{"formula": "TiW2NbO8", "sg": "Pmmm", "xc": "r2SCAN", "volume [Å³ per atom]": 11}
{"formula": "InTaCl8", "sg": "P2", "case": "+1.5% biaxial strain in the (010) plane", "xc": "HSE06@PBE", "computed smallest direct gap [eV]": 4.199}
{"formula": "Si3C2Ge", "sg": "P3m1", "xc": "PET-OMat-S (machine-learned potential)", "shear modulus (Hill average) [GPa]": 53.18, "Young's modulus (Hill average) [GPa]": 140.8, "elastic constant C11 [GPa]": 210.2, "elastic constant C12 [GPa]": 75.86, "elastic constant C13 [GPa]": 101.1, "elastic constant C33 [GPa]": 231.8}
{"formula": "alpha-Hg2MoO4", "sg": "C2/c", "case": "+2.4% uniaxial strain along [001], other dimensions held", "xc": "HSE06@PBE", "remark": "doubtful: the k-points may have missed a band edge, or a crossing of bands", "computed band gap [eV]": 2.6}
{"formula": "TaGe", "sg": "F-43m", "xc": "PBE", "density of states within about 0.2 eV of the Fermi level [states/eV per atom]": 0.852, "mean Fermi velocity [10⁵ m/s]": 3.670}
{"formula": "BaPbSn2O6", "sg": "Pmm2", "xc": "RPBE", "remark": "doubtful", "hole mass (harmonic mean over directions) [m_e]": 1.278}
{"formula": "NbMoS2Se2", "sg": "Pm", "xc": "PBE+D3(BJ)", "density [g/cm³]": 5.963, "mean distance to the nearest neighbour [Å]": 2.462, "lattice constant a [Å]": 5.693, "lattice constant b [Å]": 3.286, "lattice constant c [Å]": 12.23, "β of the conventional cell [°]": 90.50}
{"formula": "NiSc", "sg": "Pm-3m", "case": "lattice fixed to that of NiTi", "xc": "LDA", "density of states within about 0.2 eV of the Fermi level [states/eV per atom]": 0.568, "mean Fermi velocity [10⁵ m/s]": 6.571, "largest spin moment on one atom [μB]": 0.000}